DFT results

| compound | space group | system | functional | result |
|---|---|---|---|---|
| Ga5 Ge1 | Cmmm, no. 65 | (010) facet, 17.9 Å slab | r2SCAN | E_surf 0.60 J/m2 |
| TlAuSe | C2/m | Bi substituting for Se, 1 in 12 | PBEsol | substitution energy 1.23 eV |
| Al2 Rh1 Ru2 Ta1 | P4mm, no. 99 | neutral V(Rh) (site 1 of 2), 48-atom supercell | SCAN+rVV10 | density of states within about 0.4 eV of the Fermi energy 0.515 states/eV per atom |
| Co1 Fe2 Mn2 Ni1 Pd2 | Fmmm, no. 69 | - | HISS | maximum spin magnetic moment on a single atom 4.188 Bohr magnetons |